Calculated properties

Compound & Case & Method & Remark & E(separated products) − E(separated reactants) [eV] \\
\hline
a-HfO2 with a surface OH coverage of 6.7 per nm² & reaction [C6H6N]* + Hf(OiPr)4 → OiPr* + [C6H6N]Hf(OiPr)3 (Hf(OiPr)4 = tetraisopropoxohafnium) at a full inhibitor layer of aniline (bound by aniline + OH* → C6H6N* + H2O; 4.2 per nm²), 1.19 nm² cell & HSE06-D3(BJ)//r²SCAN+rVV10 & not checked against measurements; one patch of a glass that a learned potential made; the separated products may be too high & 0.74 \\